DFT results

| Compound | Case | Theory | Remark | Result |
|---|---|---|---|---|
| S-doped 2H-MoTe2 (P63/mmc, 6.25% of Te sites substituted, 1.6×10²¹ cm⁻³) | layered bulk, periodic dopants (q = 0), undoped r2SCAN+rVV10 cell, w/o SOC | LAK on r2SCAN+rVV10 geometries | not checked against measurements | energy of the conduction valley at K relative to the band edge in the undoped host 0.171 eV; undoped-host depth of the valence-band extremum at K below the valence-band edge 0.025 eV; change on doping in the depth of the valence valley at K below the valence band edge 0.103 eV |
| Cl-doped 2H-MoS2 (P63/mmc, 6.25% of S sites substituted, 2.3×10²¹ cm⁻³) | bulk layered crystal, periodic neutral dopants, undoped r2SCAN+rVV10 lattice, site symmetry 3m, no SOC | LAK on r2SCAN+rVV10 geometries | not checked against measurements; another form is close in energy, and other methods may prefer it; its carriers are neither clearly free nor bound | energy of the conduction valley at K relative to the band edge in the undoped host 0.039 eV |